polar o-phase (Pca21) Hf$_{0.5}$Zr$_{0.5}$O$_2$ (101) film with 7 layers of metal ions and vacuum on both sides, polar axis c, Hf and Zr in alternate planes, bare
functional: r2SCAN+rVV10
remark: not checked against measurements
average bond length in cation layer 1 from the positive polar surface: 2.063 Å
average bond length in cation layer 2 from the positive polar surface: 2.128 Å
average bond length in cation layer 3 from the positive polar surface: 2.131 Å
average bond length in cation layer 4 from the positive polar surface: 2.123 Å
average bond length in cation layer 5 from the positive polar surface: 2.135 Å
average bond length in cation layer 6 from the positive polar surface: 2.108 Å

TiN(111), with a full layer of NH in the places of the next N, reaction N-H* + RuO4 → N-RuO3(OH)*, 0.93 nm² cell, gas at 10 Pa
functional: transition-state theory on r2SCAN+rVV10
remark: this method missed its lab check on sticking probabilities; a structure isn't fully relaxed; includes a rearrangement of the surface
k$_B$ T² d ln k/dT for the reaction from the adsorbed state at 250 °C: 0.57 eV
log10 A (s⁻¹), reaction from the adsorbed state, 250 °C: 12.2
log10 of the surface reaction rate constant relative to the adsorbed state, k in s⁻¹, T = 250 °C: 6.7
log10 of the forward turnover frequency in s⁻¹ at 250 °C, neglecting the reverse reaction: 4.3

OH/chlorinated m-HfO$_2$($\bar{1}$11) with 2.3 terminal + 6.9 bridging Cl nm⁻², coverage 0.76 per nm², intact
functional: ωB97M-V//r2SCAN+rVV10
remark: not checked against measurements; a bond of the surface opens
binding energy to the surface (negative if bound): -1.90 eV

clean W(110), reaction CH3S* → CH3* + S* at a full inhibitor layer of methanethiol (bound by MeSH → CH3S* + ½ H2; 8.1 per nm²), 1.48 nm² cell
functional: RPBE//r2SCAN+rVV10
remark: r2SCAN+rVV10 missed its lab check on layers' densities and losses; a higher saddle may lie on the way; other bonds change too
energy barrier: 1.03 eV

interstitial B in a stack of amorphous HfO2 between Ru(0001) electrodes, 1.5 Å from the electrode's outer plane at interface 1, 10.5×10¹³ per cm²
functional: r2SCAN
remark: one site in one model; only its sign was checked against measurements
electron injection barrier shift (positive = EWF increase): -0.17 eV

a-In–Ga–Zn–O with cation ratio In:Ga:Zn = 4:2:3, O atom (bonded to 3 In; 3.98 Å from the defect) at an O vacancy holding one H (charge +1; as H on metal; the missing O was bonded to 3 In; nearest metals In at 2.1 Å, In at 2.2 Å, In at 2.4 Å, In at 3.1 Å and In at 3.2 Å)
functional: r2SCAN
remark: not checked against measurements; a learned potential made the glass; without the cell's charged background, about 0.2 eV higher per unit of positive charge; with the core hole its sign may differ
O 1s binding energy shift in the initial-state approximation, relative to the O mean in the pristine film: -0.35 eV
initial-state contribution to the O 1s binding energy shift, referenced to the same atom with no defect present: 0.04 eV

boron and yttrium co-doped AlN, rocksalt phase, at 12.5% and 12.5% of the cation sites, respectively, stress-free, one quasi-random Al36B6Y6N48 cell
functional: r2SCAN+rVV10
cell volume normalized per cation site: 18.76 Å3

neutral He atom interacting with a neutral I atom in vacuum, lowest electronic state found, relative to the separate atoms
functional: scalar-relativistic LDA
remark: not checked against measurements
two-body interaction energy at 0.8 Å separation: 61.39 eV
two-body interaction energy at 0.9 Å separation: 39.15 eV
two-body interaction energy at 1 Å separation: 25.59 eV
two-body interaction energy at 1.1 Å separation: 17.20 eV
two-body interaction energy at 1.2 Å separation: 11.80 eV
two-body interaction energy at 1.3 Å separation: 8.192 eV